AgCu2TaSe4 (space group P-42m), electrons by r2SCAN + spin-orbit coupling -> max. power factor/τ (T = 300 K) 13 ×10¹⁰ W/(m K² s), max. power factor/τ (T = 600 K) 25 ×10¹⁰ W/(m K² s), max. power factor/τ (T = 900 K) 31 ×10¹⁰ W/(m K² s)